First-principles data

| compound | symmetry | system | functional | remark | result |
|---|---|---|---|---|---|
| LiInO2 | R-3m | N at the O position (N_O), substitution level 1/14 | DFT (PBEsol) | - | total spin moment per cell 1 μB; highest spin magnetic moment among all atomic sites 0.464 μB |
| CSiO4 | I4_1md | As at the O position (As_O) (1-fold site), substitution level 1/16 | DFT (r2SCAN) | - | total spin moment per cell 1 μB; highest spin magnetic moment among all atomic sites 0.287 μB |
| ordered WS0.75Se1.25 | P3m1 | neutral antisite Se on the W sublattice (Se_W) (site 1 of 4), calculated in a cell of 36 atoms | PBE+D3(BJ) | doubtful | total spin moment per cell 0.111 μB; highest spin magnetic moment among all atomic sites 0.027 μB |
| InGaAsSb | P3m1 | neutral antisite Sb on the Ga sublattice (Sb_Ga), calculated in a cell of 36 atoms | DFT (r2SCAN) | doubtful | total spin moment per cell 0.250 μB; highest spin magnetic moment among all atomic sites 0.027 μB |
| Cu2FeSnS4 | Fmm2 | Al at the Sn position (Al_Sn), substitution level 1/4 | DFT (r2SCAN) | doubtful | total spin moment per cell 0.183 μB; highest spin magnetic moment among all atomic sites 3.231 μB |
| Sc2AlInN4 | P2/m | Ti at the Al position (Ti_Al), substitution level 1/4 | DFT (PBEsol) | doubtful | total spin moment per cell 0.096 μB; highest spin magnetic moment among all atomic sites 0.050 μB |
| BN | P-6m2 | C substituting for N (site 1 of 2), 3.12% C | r2SCAN+rVV10 | - | total spin moment per cell 1 μB; highest spin magnetic moment among all atomic sites 0.229 μB |
| cubic Cs2AgBiCl6 | - | Ti at the Bi position (Ti_Bi), substitution level 1/4 | DFT (PBE) | - | total spin moment per cell 0.998 μB; highest spin magnetic moment among all atomic sites 0.883 μB |
| WMoSe2Te2 | P3m1 | Sc substituting for W, 1 in 4 | DFT (PBE) | doubtful: the moment doesn't fit the electron count, so bands are partly filled on this k-mesh | total spin moment per cell 0.521 μB; highest spin magnetic moment among all atomic sites 0.129 μB |
| InGaPAs | P3m1 | neutral vacant In site (Va_In) (next to 4 As), calculated in a cell of 32 atoms | r2SCAN+rVV10 | doubtful: the moment doesn't fit the electron count, so bands are partly filled on this k-mesh | total spin moment per cell 0.656 μB; highest spin magnetic moment among all atomic sites 0.075 μB |
| wurtzite CdS | P6_3mc | neutral native Cd interstitial (Cd_i), calculated in a cell of 36 atoms | DFT (PBEsol) | doubtful | total spin moment per cell 0.248 μB; highest spin magnetic moment among all atomic sites 0.056 μB |
| MnS | R-3m | Cl at the S position (Cl_S), substitution level 1/14 | DFT (PBEsol) | doubtful | total spin moment per cell 0.001 μB; highest spin magnetic moment among all atomic sites 3.991 μB |
| Sr2HfTiO6 | I4/m | N substituting for O (6-fold site), 16.7% N | DFT (PBE) | - | total spin moment per cell 1 μB; highest spin magnetic moment among all atomic sites 0.483 μB |
| defect chalcopyrite MnGa2S4 | - | neutral vacant Ga site (Va_Ga) (site 1 of 2), calculated in a cell of 35 atoms | DFT (PBEsol) | - | total spin moment per cell 22 μB; highest spin magnetic moment among all atomic sites 4.036 μB |
| MgSb2O6 | P42/mnm | neutral Mg vacancy, 36-atom cell | DFT (PBE) | doubtful: the moment doesn't fit the electron count, so bands are partly filled on this k-mesh | total spin moment per cell 1.047 μB; highest spin magnetic moment among all atomic sites 0.338 μB |
| Mg2Zn3O5 | R3m | Mn substituting for Zn (site 3 of 3), 16.7% Mn | PBE+U | - | total spin moment per cell 4.982 μB; highest spin magnetic moment among all atomic sites 4.641 μB |
| Mg3STe2 | P3m1 | As substituting for Te (site 1 of 2), 1 in 8 | DFT (PBEsol) | doubtful: the moment doesn't fit the electron count, so bands are partly filled on this k-mesh | total spin moment per cell 0.556 μB; highest spin magnetic moment among all atomic sites 0.147 μB |
| HfSiO4 | Cmmm | P at the O position (P_O) (next to 1 Si), 6.25% P doping | DFT (PBEsol) | - | total spin moment per cell 1 μB; highest spin magnetic moment among all atomic sites 0.263 μB |
| MgSiO3 perovskite | - | neutral vacant Si site (Va_Si), calculated in a cell of 40 atoms | DFT (LDA) | - | total spin moment per cell 4.001 μB; highest spin magnetic moment among all atomic sites 0.376 μB |
| Sn4S7Se | R3m | Ga substituting for Sn (next to 6 S), 1 in 8 | DFT (PBE) | doubtful | total spin moment per cell 0.396 μB; highest spin magnetic moment among all atomic sites 0.040 μB |
| Ge3N4 | P31c | neutral vacant Ge site (Va_Ge) (site 2 of 2), calculated in a cell of 28 atoms | DFT (PBEsol) | - | total spin moment per cell 4 μB |
| NaLiNb2O6 | R3 | neutral native Nb interstitial (Nb_i), calculated in a cell of 40 atoms | vdW-DF-cx | - | total spin moment per cell 1 μB; highest spin magnetic moment among all atomic sites 0.450 μB |
| FeAl2O4 | Fd-3m | Au substituting for Fe, 1 in 4 | DFT (PBEsol) | - | total spin moment per cell 4.02 μB; highest spin magnetic moment among all atomic sites 3.316 μB |
| In2AlAs2Sb | P3m1 | Ge at the Sb position (Ge_Sb), substitution level 1/4 | DFT (LDA) | doubtful | total spin moment per cell 0.001 μB; highest spin magnetic moment among all atomic sites 0.000 μB |